First-principles data

| Crystal | Space group | Method | Net magnetic moment [μB per atom] |
|---|---|---|---|
| V3Cr2Ga2 | C2/m | DFT-r2SCAN | 0.00 |
| Ti3ZnGa4 | Pmna | DFT-r2SCAN | 0.00 |
| FeMnBaF7 | C2/c | r²SCAN+U | 0.00 |
| AuNi2Ta | I-4m2 | DFT-r2SCAN | 0.07 |
| ThCoI | P-3m1 | r²SCAN+rVV10 | 0.00 |
| NiCrP2O8 | P1 | r²SCAN+U | 0.22 |
| CoCuTlCl4 | I-4 | r²SCAN+U+rVV10 | 0.43 |
| PaGdRa2O6 | Fm-3m | DFT-r2SCAN | 0.70 |